- methylated amorphous SiO2 (a model of SiOCH), with 2.8 Si-CH3 and 1.4 OH per nm², tricarbonyl(2,3-dimethylbutadiene)ruthenium adsorbed on a full inhibitor layer of bis(dimethylamino)dimethylsilane (bound by SiMe2(NMe2)2 + H* → SiC4H12N* + C2H7N; 0.7 per nm²), 1.45 nm² cell, gas at 10 Pa: transition-state theory on HSE06-D3(BJ)//r²SCAN+rVV10 (remark: not checked against measurements; one patch of a glass that a learned potential made; the slab may have a lower form; with estimated vibrations) log10(θ) at adsorption-desorption equilibrium for the intact molecule, 250 °C, reactions ignored -9.0
- am-Al2O3 with a surface F concentration of 7.2 at./nm², C atom (in C2H6Ga; bonded to 3 H and Ga; one of 2 alike) of reacted GaMe3 (split into C2H6Ga (on F) and CH3 (on Al)), 0.90 nm⁻² coverage: r²SCAN ΔSCF on r²SCAN+rVV10 geometries (remark: its lab check passed, but had no case like this; one small patch, and a learned potential made the glass; the surface is metastable, as it has a lower form; other products may be lower) C 1s binding energy (referenced to the vacuum level of the adsorbate-free surface, calibrated to one measured line) 290.91 eV
- Si, Li_{i}–In_{Si} pair, ground-state structure at each charge state q: DFT-HSE06 defect relaxation volume for q = 0 16.8 Å³, strain derivative of the formation energy in charge state 0 under tensile biaxial strain in the (001) plane -129 meV/%, rate of change of the formation energy with uniaxial-stress tensile strain along [110], q = 0, lowest value over orientations -69 meV/%, strain sensitivity of the defect formation energy under [110] uniaxial tensile stress, signed maximum over orientations (q = 0) -51 meV/%
- layer of adsorbed C5H5 on a Ru(10-15) slab, lateral cell area: 1.35 nm²: RPBE//rev-vdW-DF2 (remark: not checked against measurements) ΔE_f per adsorbate at 0.7 nm^-2 vs. CH4(g) and H2(g), mean 5.15 eV, ΔE_f per adsorbate at 1.5 nm^-2 vs. CH4(g) and H2(g), mean 5.21 eV, ΔE_f per adsorbate at 2.2 nm^-2 vs. CH4(g) and H2(g), mean 5.35 eV, ΔE_f per adsorbate at 3.0 nm^-2 vs. CH4(g) and H2(g), mean 5.50 eV, ΔE_f per adsorbate at 4.4 nm^-2 vs. CH4(g) and H2(g), mean 6.75 eV
- Cu(100) + 11.8 Cl/nm² (adsorbed on the bare surface), reaction Cl(g) → Cl(surface), A = 1.01 nm² per surface cell: r²SCAN+rVV10 (remark: this method missed its lab check; a rebuilt layer, which a real surface needn't reach) mean energy change of the reaction on going from zero to this coverage -3.17 eV
- Ge(100)-(2×1), with one OH and one H on each dimer, and every OH on the same side of the row, band of the umbrella of CH3 bonded to Si (3 modes per cell) at the reacting site after the step O-H* + SiMe3(NMe2) → O-SiMe3* + HNMe2, 1.3 nm² cell: r²SCAN+rVV10 (remark: not checked against measurements; this method's intensities are noisy on Si and Ge, and weak ones by twofold or more; the product may have lower forms) absolute IR intensity A per cell (E-field perpendicular to the surface) 24 km/mol
- bare W(110) surface, reaction [C4H4N]* + Mo(CO)6 → [C4H4N]Mo(CO)5* + CO at a full inhibitor layer of pyrrole (bound by pyrrole → C4H4N* + ½ H2; 4.7 per nm²), less one molecule per cell,, slab cell with a surface area of 1.48 nm²: r²SCAN+rVV10 (remark: not checked against measurements; from a constrained structure, not a true saddle) apparent activation energy relative to the separated reactants 2.61 eV, reaction barrier from the adsorbed state 3.55 eV
- B-O bond-breaking reaction in wet etching of borosilicate glass (modeled as a B(OH)F-OSi(OH)3 cluster) by aqueous HF, associative pathway, 3 additional explicit waters, etchant concentration 1 mol/L: ωB97M-V/C-PCM//B3LYP-D4 (remark: this method missed its lab check) free energy of the pre-reaction complex with respect to the isolated reactants at 25 °C 30.9 kJ mol⁻¹, Gibbs free energy difference ΔG at 25 °C of transition state 1 (B-F formation accompanied by H transfer) with respect to the sum of the isolated reactants 47.5 kJ mol⁻¹, ΔG of the first intermediate (adduct) vs. separated reactants at 25 °C -0.5 kJ mol⁻¹, relative Gibbs energy of the adduct INT2 (25 °C, separated reactants as zero) 11.0 kJ mol⁻¹, ΔG‡ for B-O bond cleavage via TS3 measured from the separated reactants at 25 °C 25.6 kJ mol⁻¹, Gibbs free energy of the product complex relative to the separated reactants at 25 °C 10.9 kJ mol⁻¹